{"compound": "Cu6Zn5", "space_group": "Immm", "method": "DFT-r2SCAN", "states at the Fermi level per eV per atom of its element (Cu 3d)": 0.069, "states at the Fermi level per eV per atom of its element (Zn 3d)": 0.006}